Task: estimate the PBE0-D3(BJ) result for the gas-phase reaction Y(iPr-amd)3 + H2O → Y(OH)(iPr-amd)2 + HiPr-amd (iPr-amd: N,N'-diisopropylacetamidinato) (remark: not checked against measurements; the saddle lies below the separated products; the reactants first form a complex; the barrier from the reactants' complex may be much higher).
Answer: single-step enthalpy barrier at 298 K from separated reactants -50.3 kJ mol⁻¹ and entropy change from separated reactants to the transition state of one step (298 K, 1 bar) -172 J/(mol K)

Task: estimate the r²SCAN-D4//PBE0-D3(BJ) result for the gas-phase reaction Zr(NHtBu)4 → Zr(NH2)(NHtBu)3 + Me2C=CH2 (remark: not checked against measurements).
Answer: one-step enthalpy of the transition state relative to the reactants at 298 K 262.0 kJ mol⁻¹

Q: What does ωB97M-V//PBE0-D3(BJ) give for the gas-phase reaction ZrCl4 + H2O → ZrCl3(OH) + HCl (remark: not checked against measurements; the barrier from the reactants' complex may be much higher)?
A: The single-step enthalpy barrier at 298 K from separated reactants is 12.8 kJ mol⁻¹, the ΔG‡ (298 K, 1 bar), one step, relative to separated reactants is 51 kJ mol⁻¹, the ΔG‡ (500 K, 1 bar), one step, relative to separated reactants is 78 kJ mol⁻¹ and the ΔG‡ (700 K, 1 bar), one step, relative to separated reactants is 104 kJ mol⁻¹.

Task: estimate the CCSD(T)//ωB97X-D3(BJ) result for the gas-phase reaction HF + cyclo[OSiH2OSiH2OSiH2] → HOSiH2OSiH2OSiH2F (second reactant: a molecular model of a siloxane ring of three Si; surface modeled: silica) (remark: not checked against measurements).
Answer: activation enthalpy at 298 K relative to the separated reactants on the singlet surface 73.8 kJ mol⁻¹

Task: estimate the optB88-vdW//PBE0-D3(BJ) result for the gas-phase reaction Al(N(CH3)2)Cl2 → AlHCl2 + CH3NCH2 (remark: the same calculation in ωB97M-V missed its lab check on main-group barriers; the saddle lies below the separated products).
Answer: Eyring activation enthalpy at 298 K (single step) 144.2 kJ mol⁻¹

Task: estimate the ωB97M-V//ωB97X-D3(BJ) result for the formation of SnCl3 and HCl from SnCl4 and a free H atom via gas-phase abstraction (remark: this method missed its lab check on activation energies).
Answer: activation enthalpy at 298 K relative to the separated reactants on the doublet surface 32.3 kJ mol⁻¹

Task: estimate the CCSD(T)//PBE0-D3(BJ) result for the gas-phase reaction Sb(NMe2)3 → SbH(NMe2)2 + MeN=CH2 (remark: not checked against measurements).
Answer: one-step enthalpy of the transition state relative to the reactants at 298 K 236.1 kJ mol⁻¹

Q: What does r²SCAN-D4//ωB97X-D3(BJ) give for the gas-phase reaction HfCl4 + Si(OH)2(OSiH3)2 → Hf(OSi(OH)(OSiH3)2)Cl3 + HCl (second reactant: a molecular model of a geminal silanol; surface modeled: silica) (remark: not checked against measurements; the saddle lies below the separated products; another of the model's groups binds in the highest saddle, which may lie too low)?
A: The activation enthalpy at 298 K relative to the separated reactants on the singlet surface is -28.9 kJ mol⁻¹.

Q: What does CCSD(T)//ωB97X-D3(BJ) give for the gas-phase reaction H2O + Si(NH2)(OSiH3)3 → NH3 + Si(OH)(OSiH3)3 (second reactant: a molecular model of an amino group on oxide; surface modeled: silicon oxynitride) (remark: not checked against measurements)?
A: The activation enthalpy at 298 K relative to the separated reactants on the singlet surface is 90.9 kJ mol⁻¹.

Q: What does RPBE//PBE0-D3(BJ) give for the gas-phase reaction Al(CH3CH(CH2)CH3)2I → AlH(CH3CH(CH2)CH3)I + CH3C(CH2)CH3 (remark: the same calculation in ωB97M-V missed its lab check on main-group barriers)?
A: The Eyring activation enthalpy at 298 K (single step) is 96.8 kJ mol⁻¹.

Q: What does PW6B95-D3(BJ)//ωB97X-D3(BJ) give for the gas-phase reaction Ru(chd)(CO)2 + Si(NH2)4 → RuH(NHSi(NH2)3)(chd)(CO)2 (second reactant: a molecular model of an amino group; surface modeled: silicon nitride; chd: 1,3-cyclohexadiene) (remark: not checked against measurements)?
A: The activation enthalpy at 298 K relative to the separated reactants on the singlet surface is 90.0 kJ mol⁻¹.

Q: What does ωB97M(2)//PBE0-D3(BJ) give for the gas-phase reaction Ta(NEtMe)5 + HF → TaF(NEtMe)4 + HNEtMe (remark: not checked against measurements; the reactants first form a complex; the barrier from the reactants' complex may be much higher)?
A: The single-step enthalpy barrier at 298 K from separated reactants is -20.4 kJ mol⁻¹.

Task: estimate the r²SCAN-D4//ωB97X-D3(BJ) result for the gas-phase abstraction Co(tmeda)Cl2 + CH3 → Co(CH3N(CH3)CH2CHN(CH3)CH3)Cl2 + CH4 (tmeda: tetramethylethylenediamine) (remark: the same calculation in ωB97M-V missed its lab check on activation energies; spin-contaminated).
Answer: transition-state enthalpy relative to the separated reactants at 298 K for the triplet pathway 21.2 kJ mol⁻¹

Q: What does CCSD(T)//ωB97X-D3(BJ) give for the silyl-transfer reaction MoF6 + Si2H6 → Mo(SiH3)F5 + SiH3F in the gas phase (remark: not checked against measurements; its basis overbinds saddles with such heavy atoms, so the barrier is probably too low)?
A: The activation enthalpy at 298 K relative to the separated reactants on the singlet surface is 166.7 kJ mol⁻¹.

Q: What does ωB97M-V//PBE0-D3(BJ) give for the gas-phase reaction Se(OtBu)2 + H2O → Se(OH)(OtBu) + tBuOH (remark: not checked against measurements; the barrier from the reactants' complex may be much higher)?
A: The single-step enthalpy barrier at 298 K from separated reactants is 132.3 kJ mol⁻¹, the ΔG‡ (298 K, 1 bar), one step, relative to separated reactants is 178 kJ mol⁻¹, the ΔG‡ (500 K, 1 bar), one step, relative to separated reactants is 210 kJ mol⁻¹ and the ΔG‡ (700 K, 1 bar), one step, relative to separated reactants is 241 kJ mol⁻¹.

Task: estimate the r²SCAN-D4//ωB97X-D3(BJ) result for the gas-phase oxidative addition of H2O to Ru(CO)4 to form RuH(OH)(CO)4 (remark: the same calculation in ωB97M-V missed its lab check on activation energies).
Answer: activation enthalpy at 298 K relative to the separated reactants on the singlet surface 63.9 kJ mol⁻¹

Task: estimate the r²SCAN-D4//ωB97X-D3(BJ) result for the gas-phase reaction Hf(CH3O)3Cp + HOSiH2OSiH2OH → Hf(OSiH2OSiH2OH)(CH3O)2Cp + CH3OH (path: direct proton transfer from the second OH; second reactant: a molecular model of a pair of neighbouring silanols; surface modeled: silica) (remark: not checked against measurements; the saddle lies below the separated products).
Answer: activation enthalpy at 298 K relative to the separated reactants on the singlet surface -65.0 kJ mol⁻¹

Task: estimate the PW6B95-D3(BJ)//ωB97X-D3(BJ) result for SiH2Cl2 + SiH3 → SiH2Cl + SiH3Cl (abstraction, gas phase) (remark: the same calculation in ωB97M-V missed its lab check on activation energies).
Answer: activation enthalpy at 298 K relative to the separated reactants on the doublet surface 56.5 kJ mol⁻¹

Task: estimate the CCSD(T)//PBE0-D3(BJ) result for the gas-phase reaction VH4 + NH3 → VH3(NH2) + H2 (remark: not checked against measurements; a large T1 diagnostic; the reactants first form a complex; the barrier from the reactants' complex may be much higher).
Answer: single-step enthalpy barrier at 298 K from separated reactants -60.7 kJ mol⁻¹

Q: What does PW6B95-D3(BJ)//ωB97X-D3(BJ) give for the gas-phase protolysis CoCp(CO)2 + HCl → CoCl(CO)2 + CpH (remark: the same calculation in ωB97M-V missed its lab check on activation energies)?
A: The transition-state enthalpy relative to the separated reactants at 298 K for the triplet pathway is 57.3 kJ mol⁻¹.

Q: What does CCSD(T)//PBE0-D3(BJ) give for the gas-phase reaction BH2F → BF + H2 (remark: the same calculation in ωB97M-V missed its lab check on main-group barriers)?
A: The Eyring activation enthalpy at 298 K (single step) is 393.8 kJ mol⁻¹.

Q: What does r²SCAN-D4//ωB97X-D3(BJ) give for the silyl-transfer reaction MoCl4 + SiH4 → Mo(SiH3)Cl3 + HCl in the gas phase (remark: not checked against measurements)?
A: The transition-state enthalpy relative to the separated reactants at 298 K for the triplet pathway is 116.8 kJ mol⁻¹.

Q: What does CCSD(T)//ωB97X-D3(BJ) give for the silyl-transfer reaction SiCl4 + SiH2Cl2 → SiHCl2SiCl3 + HCl in the gas phase (remark: not checked against measurements)?
A: The activation enthalpy at 298 K relative to the separated reactants on the singlet surface is 290.9 kJ mol⁻¹.

Task: estimate the ωB97M-V//PBE0-D3(BJ) result for the gas-phase reaction Al(CH3CH(CH3)O)Cl2 → AlHCl2 + CH3C(CH3)O (remark: this method missed its lab check on main-group barriers; the saddle lies below the separated products).
Answer: Eyring activation enthalpy at 298 K (single step) 117.5 kJ mol⁻¹